Calculated properties

We ran DFT-HSE06 on the chlorine–germanium complex (Cl_O–Ge_Al) in α-Al2O3 (charge -1, spin 1/2, about C1 symmetry, nucleus: O with 3 Al at 1.78 to 1.88 Å, 2.87 Å from the atom with the most spin) and found that its smallest-magnitude principal value of the ¹⁷O hyperfine tensor is -8.68 MHz, its intermediate-magnitude principal value of the ¹⁷O hyperfine tensor is -8.87 MHz, its ¹⁷O principal hyperfine coupling constant (largest in magnitude) is -17.1 MHz and its core-polarisation term of the isotropic ¹⁷O HFCC is 1.95 MHz.
We ran DFT-HSE06 on Ba on Hf's site next to Ta on Hf's site in monoclinic HfO2 (P21/c) (charge 0, spin 1/2, about C1 symmetry, nucleus: O with 1 O at 2.04 Å and 4 Hf at 2.13 to 2.77 Å, with the most spin) (remark: this charge is never the stable one) and found that its smallest-magnitude principal value of the ¹⁷O hyperfine tensor is 2.52 MHz, its intermediate-magnitude principal value of the ¹⁷O hyperfine tensor is 4.14 MHz, its ¹⁷O principal hyperfine coupling constant (largest in magnitude) is -258 MHz and its core-polarisation term of the isotropic ¹⁷O HFCC is 75.0 MHz.